At the r2SCAN level, N4NpPuSr2 (space group P2/m) shows a number of electrons in occupied 5f states per Pu atom of 4.9, a normalized first moment of the occupied Pu 5f projected density of states about E_F of -1.62 eV, a number of electrons in occupied 2p states per N atom of 4.1 and a normalized first moment of the occupied N 2p projected density of states about E_F of -2.72 eV.